First-principles data

Sr2MgAu (space group No. 38); DFT-PBEsol; volume 32 Å³ per atom